First-principles data

When B6TeO12 (P6) (temperature: 300) is calculated with Boltzmann equation in r²SCAN, the average phonon linewidth-to-frequency ratio at 300 K from the Boltzmann transport equation with r2SCAN is 0.55 % and the coherence fraction κC/(κP + κC) at 300 K from r2SCAN BTE calculations is 3.20 %. We ran Boltzmann equation in r²SCAN on AgGa2Ge2As5 (C2) (temperature: 300, grain: 50) and found that its average phonon linewidth-to-frequency ratio at 300 K from the Boltzmann transport equation with r2SCAN is 0.92 % and its coherence fraction κC/(κP + κC) at 300 K from r2SCAN BTE calculations is 1.41 %. We ran Boltzmann equation in r²SCAN+rVV10 on Sb2Se3 (antimony(III) selenide) (P21/m) (temperature: 300) and found that its average phonon linewidth-to-frequency ratio at 300 K from the Boltzmann transport equation with r2SCAN is 10.81 %. When CoS (cobalt monosulfide) (P63mc) (temperature: 300) is calculated with Boltzmann equation in r²SCAN, the average phonon linewidth-to-frequency ratio at 300 K from the Boltzmann transport equation with r2SCAN is 0.90 % and the coherence fraction κC/(κP + κC) at 300 K from r2SCAN BTE calculations is 0.00 %. When Mg3VS4 (R-3m) (temperature: 300) is calculated with Boltzmann equation in r²SCAN+rVV10, the average phonon linewidth-to-frequency ratio at 300 K from the Boltzmann transport equation with r2SCAN is 1.00 % and the coherence fraction κC/(κP + κC) at 300 K from r2SCAN BTE calculations is 4.00 %. When In14O15 (Cm) (temperature: 300) is calculated with Boltzmann equation in r²SCAN, the average phonon linewidth-to-frequency ratio at 300 K from the Boltzmann transport equation with r2SCAN is 8.51 %. We ran Boltzmann equation in r²SCAN on VO (vanadium monoxide) (P63/mmc) (temperature: 300) and found that its average phonon linewidth-to-frequency ratio at 300 K from the Boltzmann transport equation with r2SCAN is 0.75 % and its coherence fraction κC/(κP + κC) at 300 K from r2SCAN BTE calculations is 0.22 %. We ran Boltzmann equation in r²SCAN on K4ZnSeS2 (P21) and found that its average phonon linewidth-to-frequency ratio at 300 K from the Boltzmann transport equation with r2SCAN is 11.30 %. When CrSi2O5 (Pnma) (temperature: 300) is calculated with Boltzmann equation in r²SCAN, the average phonon linewidth-to-frequency ratio at 300 K from the Boltzmann transport equation with r2SCAN is 2.27 % and the coherence fraction κC/(κP + κC) at 300 K from r2SCAN BTE calculations is 10.65 %. When Tb2MnO4(PO4) (I-4m2) (temperature: 300) is calculated with Boltzmann equation in r²SCAN+rVV10, the average phonon linewidth-to-frequency ratio at 300 K from the Boltzmann transport equation with r2SCAN is 1.50 % and the coherence fraction κC/(κP + κC) at 300 K from r2SCAN BTE calculations is 2.33 %. We ran Boltzmann equation in r²SCAN on MnGeO4 (Cmmm) (temperature: 300) and found that its average phonon linewidth-to-frequency ratio at 300 K from the Boltzmann transport equation with r2SCAN is 0.79 % and its coherence fraction κC/(κP + κC) at 300 K from r2SCAN BTE calculations is 0.71 %. We ran Boltzmann equation in r²SCAN+rVV10 on Sr2AuSb (Fm-3m) (temperature: 300) and found that its average phonon linewidth-to-frequency ratio at 300 K from the Boltzmann transport equation with r2SCAN is 8.80 %. When CaSn4Se5 (I4/m) (temperature: 300) is calculated with Boltzmann equation in r²SCAN+rVV10, the average phonon linewidth-to-frequency ratio at 300 K from the Boltzmann transport equation with r2SCAN is 11.28 %. When Mg2Mn3Mo5N10 (R3m) (temperature: 300) is calculated with Boltzmann equation in r²SCAN, the average phonon linewidth-to-frequency ratio at 300 K from the Boltzmann transport equation with r2SCAN is 1.08 % and the coherence fraction κC/(κP + κC) at 300 K from r2SCAN BTE calculations is 1.38 %. When Cs2MgHg2Te4 (I222) (temperature: 300) is calculated with Boltzmann equation in r²SCAN+rVV10, the average phonon linewidth-to-frequency ratio at 300 K from the Boltzmann transport equation with r2SCAN is 6.65 %. When CsIn(SeO3)Br2 (P-1) (temperature: 300) is calculated with Boltzmann equation in r²SCAN (remark: relaxed again to an a axis 8% shorter than its try's), the average phonon linewidth-to-frequency ratio at 300 K from the Boltzmann transport equation with r2SCAN is 8.01 %.